Simulation summary

DFT (r2SCAN) predicts that Cu5Sn in C2/m has a crystal density of 9.188 g/cc, a mean distance to the closest neighbouring atom of 2.595 Å, a cell parameter a of 4.587 Å, a lattice constant b of 8.003 Å, a length of lattice vector c of 4.544 Å and a β (conventional cell) of 109.0 deg.

DFT (r2SCAN) gives Ti2InN in R3m a crystal density of 6.514 g/cc, a mean distance to the closest neighbouring atom of 2.313 Å, a cell parameter a of 3.060 Å, a length of lattice vector c of 21.18 Å and a mean In-site bond distance (CN = 12) of 3.022 Å. In experiments on Ti2InN (hexagonal, P63/mmc), the density is 6.54 g/cm³ (X-ray density).

DFT (r2SCAN) predicts that CoCu5 in Cmmm has a crystal density of 9.064 g/cc, a mean distance to the closest neighbouring atom of 2.524 Å, a cell parameter a of 3.609 Å, a lattice constant b of 10.66 Å, a length of lattice vector c of 3.588 Å and a mean Co-site bond distance (CN = 12) of 2.534 Å.

DFT (r2SCAN) predicts that V2FeW in P4/mmm has a crystal density of 10.86 g/cc, a mean distance to the closest neighbouring atom of 2.570 Å, a W–neighbour distance averaged over the 8 closest atoms of 2.570 Å and a Fe–neighbour distance averaged over the 8 closest atoms of 2.570 Å.

DFT (r2SCAN) gives In4AlPAs4 in I-4m2 a crystal density of 5.079 g/cc, a mean distance to the closest neighbouring atom of 2.569 Å, a cell parameter a of 4.227 Å, a length of lattice vector c of 29.89 Å and a mean As-site bond distance (CN = 4) of 2.595 Å.

DFT (r2SCAN) predicts that ZnTa2S6 in P42/mnm has a crystal density of 5.603 g/cc, a mean distance to the closest neighbouring atom of 2.418 Å, a cell parameter a of 5.878 Å, a length of lattice vector c of 10.63 Å and a mean S-site bond distance (CN = 3) of 2.452 Å.

DFT (r2SCAN) gives MgCu4Tl in F-43m a crystal density of 9.194 g/cc, a mean distance to the closest neighbouring atom of 2.624 Å, a cell parameter a of 7.040 Å and a mean Tl-site bond distance (CN = 16) of 2.952 Å.

DFT (r2SCAN) predicts that tritin tetranitride (Sn3N4) in Pnma has a crystal density of 7.671 g/cc, a mean distance to the closest neighbouring atom of 2.109 Å, a cell parameter a of 10.32 Å, a lattice constant b of 3.258 Å, a length of lattice vector c of 10.61 Å and an average distance from the Sn site to its first coordination shell of 2.297 Å. In the lab, Sn3N4 (γ, spinel, Fd-3m) shows a density of 7.42 g/cm³.

DFT (r2SCAN) gives RaP2O6 in P-31m a crystal density of 5.807 g/cc, a mean distance to the closest neighbouring atom of 1.825 Å, a cell parameter a of 4.576 Å, a length of lattice vector c of 6.055 Å and a mean P-site bond distance (CN = 6) of 1.713 Å.

DFT (r2SCAN) gives Ir2AsPO8 in Imm2 a crystal density of 8.714 g/cc, a mean distance to the closest neighbouring atom of 1.783 Å, a cell parameter a of 6.297 Å, a lattice constant b of 6.357 Å, a length of lattice vector c of 5.887 Å and an As–neighbour distance averaged over the 6 closest atoms of 1.894 Å.

DFT (r2SCAN) gives Mg2Cd3S2Te3 in Imm2 a crystal density of 4.589 g/cc, a mean distance to the closest neighbouring atom of 2.609 Å, a cell parameter a of 4.415 Å, a lattice constant b of 22.16 Å, a length of lattice vector c of 6.161 Å and a mean Mg-site bond distance (CN = 4) of 2.694 Å.

DFT (r2SCAN) gives Pb2HfSe4 in I4/mmm a crystal density of 7.434 g/cc, a mean distance to the closest neighbouring atom of 2.675 Å, a cell parameter a of 5.136 Å, a length of lattice vector c of 15.39 Å and a mean Pb-site bond distance (CN = 9) of 3.443 Å.

DFT (r2SCAN) gives Rh4Sn3Pb5 in P-43m (uniaxial [110] strain of +1.2%) a crystal density of 10.76 g/cc, a mean distance to the closest neighbouring atom of 2.797 Å, a d_min(Pb–first shell) of 2.753 Å, a longest center-to-vertex distance in the Pb coordination polyhedron of 3.285 Å and a strain averaged over the two transverse directions of -0.532 %.

DFT (r2SCAN) gives IrAgCuAl in F-43m a crystal density of 11.61 g/cc, a mean distance to the closest neighbouring atom of 2.628 Å, a cell parameter a of 6.068 Å and a mean Ag-site bond distance (CN = 8) of 2.628 Å.

hybrid DFT (HSE06) gives NaAlHfPbO6 in R3 a crystal density of 7.476 g/cc, a mean distance to the closest neighbouring atom of 1.990 Å, a cell parameter a of 5.306 Å, a length of lattice vector c of 14.53 Å, a Pb–neighbour distance averaged over the 6 closest atoms of 2.182 Å and a Hf–neighbour distance averaged over the 6 closest atoms of 2.090 Å.

DFT (r2SCAN) gives Cd2Si2P3Bi in C2 a crystal density of 5.088 g/cc, a mean distance to the closest neighbouring atom of 2.384 Å, a cell parameter a of 12.23 Å, a lattice constant b of 5.834 Å, a length of lattice vector c of 6.005 Å and a β (conventional cell) of 117.4 deg.